First-principles data

* hexagonal SnNi₂Au (P6̄m2): SevenNet-l3i5 (machine-learned potential) bulk modulus 142 GPa
* ZrTaAl2 (P4/mmm): PET-OMAD-S (machine-learned potential) bulk modulus 132 GPa
* cubic Rh (Fm3̄m): GGA-PBE bulk modulus 258 GPa [measured: bulk modulus 270.4 GPa (measurement temperature between 1 and 300 K)]
* Sn4GeS3Te2 (Cm): PET-MAD-S 1.6 (machine-learned potential) (remark: doubtful: it relaxed to a cell whose proportions differ from the given one's by over 8%) bulk modulus 29 GPa
* VZn2Ge (P4/mmm): SevenNet-0 (machine-learned potential) (remark: doubtful: it relaxed to a cell whose proportions differ from the given one's by over 8%) bulk modulus 137 GPa
* monoclinic Ni₄YLuSi₄ (C2/m): SevenNet-l3i5 (machine-learned potential) bulk modulus 139 GPa
* cubic HgY (Pm3̄m): r²SCAN bulk modulus 74 GPa
* CuFeOS (P3m1): CHGNet 0.3.0 (machine-learned potential) (remark: not the ground state) bulk modulus 76 GPa
* cubic Au (Fm3̄m): revPBE bulk modulus 126 GPa [measured: bulk modulus 171 GPa]
* TiTa2NbC4 (P2/m): PET-MAD-S 1.6 (machine-learned potential) bulk modulus 245 GPa
* trigonal CoFe₂Mn (P3m1): MEAM (force field) bulk modulus 176 GPa
* cubic TaCaO₃ (Pm3̄m): optB88-vdW bulk modulus 195 GPa